{"compound": "H-decorated O vacancy near the interface of amorphous Al2O3 on amorphous InGa3Zn2O8", "system": "4.9 Å into the amorphous InGa3Zn2O8 from interface 1", "method": "r2SCAN", "remark": "one site in one model; the passivant doesn't stay bonded at the defect; its depth differs with its charge; this method missed its lab check", "O-H bond length, charge state +3 [angstrom]": 1.016, "harmonic O-H stretch wavenumber, charge state +3 [cm-1]": 2703, "O-H stretch wavenumber with anharmonic correction, charge +3 [cm-1]": 2145, "harmonic vibrational frequency of the O-D stretch, charge +3 [cm-1]": 1968, "anharmonic O-D stretch wavenumber at charge state +3 [cm-1]": 1681}
{"compound": "Mg substituting for Ga, with H added, near the a-Al2O3/a-InGaZnO4 interface", "system": "2.3 Å into the amorphous InGaZnO4 from interface 1", "method": "r2SCAN", "remark": "one site in one model; this method missed its lab check", "O-H bond length, charge state 0 [angstrom]": 0.981, "harmonic O-H stretch wavenumber, charge state 0 [cm-1]": 3435, "O-H stretch wavenumber with anharmonic correction, charge 0 [cm-1]": 3172, "harmonic vibrational frequency of the O-D stretch, charge 0 [cm-1]": 2501, "anharmonic O-D stretch wavenumber at charge state 0 [cm-1]": 2363}
{"compound": "O vacancy plus added H and F near the interface between amorphous HfO2 and the amorphous InGa3Zn2O8 beneath it", "system": "0.7 Å into the amorphous InGa3Zn2O8 from interface 1", "method": "r2SCAN", "remark": "one site in one model; this method missed its lab check", "O-H bond length, charge state +2 [angstrom]": 0.987, "harmonic O-H stretch wavenumber, charge state +2 [cm-1]": 3282, "O-H stretch wavenumber with anharmonic correction, charge +2 [cm-1]": 2949, "harmonic vibrational frequency of the O-D stretch, charge +2 [cm-1]": 2389, "anharmonic O-D stretch wavenumber at charge state +2 [cm-1]": 2216}
{"compound": "O vacancy with added H near the interface of orthorhombic Hf0.5Zr0.5O2(100) on amorphous SiO2", "system": "0.7 Å into the orthorhombic Hf0.5Zr0.5O2 from interface 1", "method": "r2SCAN", "remark": "one site in one model; the passivant doesn't stay bonded at the defect; its depth differs with its charge; this method missed its lab check", "O-H bond length, charge state +3 [angstrom]": 0.979, "harmonic O-H stretch wavenumber, charge state +3 [cm-1]": 3433, "O-H stretch wavenumber with anharmonic correction, charge +3 [cm-1]": 3152, "harmonic vibrational frequency of the O-D stretch, charge +3 [cm-1]": 2500, "anharmonic O-D stretch wavenumber at charge state +3 [cm-1]": 2352}
{"compound": "H-decorated O vacancy near the interface of amorphous Al2O3 on amorphous In3GaZn2O8", "system": "0.4 Å into the amorphous Al2O3 from interface 2", "method": "r2SCAN", "remark": "one site in one model; the passivant doesn't stay bonded at the defect; its depth differs with its charge; this method missed its lab check", "O-H bond length, charge state +3 [angstrom]": 0.969, "harmonic O-H stretch wavenumber, charge state +3 [cm-1]": 3692, "O-H stretch wavenumber with anharmonic correction, charge +3 [cm-1]": 3515, "harmonic vibrational frequency of the O-D stretch, charge +3 [cm-1]": 2688, "anharmonic O-D stretch wavenumber at charge state +3 [cm-1]": 2593}
{"compound": "C dangling bond (backed by three Si) with added OH near the interface of SiO2 on the polar faces of 4H-SiC", "system": "0.9 Å into the 4H-SiC from interface 2, the C face, (000-1), of 4H-SiC against SiO2", "method": "r2SCAN", "remark": "one site in one model; this method missed its lab check", "O-H bond length, charge state 0 [angstrom]": 0.971, "harmonic O-H stretch wavenumber, charge state 0 [cm-1]": 3602, "O-H stretch wavenumber with anharmonic correction, charge 0 [cm-1]": 3381, "harmonic vibrational frequency of the O-D stretch, charge 0 [cm-1]": 2623, "anharmonic O-D stretch wavenumber at charge state 0 [cm-1]": 2505}
{"compound": "an O vacancy with added 2 H near the interface of amorphous Al2O3 on amorphous InGaZn4O7", "system": "0.4 Å into the amorphous Al2O3 from interface 2", "method": "r2SCAN", "remark": "one site in one model; the passivant doesn't stay bonded at the defect; this method missed its lab check", "O-H bond length, charge state +4 [angstrom]": 0.968, "harmonic O-H stretch wavenumber, charge state +4 [cm-1]": 3700, "O-H stretch wavenumber with anharmonic correction, charge +4 [cm-1]": 3518, "harmonic vibrational frequency of the O-D stretch, charge +4 [cm-1]": 2693, "anharmonic O-D stretch wavenumber at charge state +4 [cm-1]": 2597}
{"compound": "an O vacancy with added H and F near the interface of amorphous SiO2 on amorphous InGaZnO4 (model 2)", "system": "3.2 Å into the amorphous InGaZnO4 from interface 1", "method": "r2SCAN", "remark": "one site in one model; this method missed its lab check", "O-H bond length, charge state +2 [angstrom]": 0.986, "harmonic O-H stretch wavenumber, charge state +2 [cm-1]": 3348, "O-H stretch wavenumber with anharmonic correction, charge +2 [cm-1]": 3050, "harmonic vibrational frequency of the O-D stretch, charge +2 [cm-1]": 2437, "anharmonic O-D stretch wavenumber at charge state +2 [cm-1]": 2282}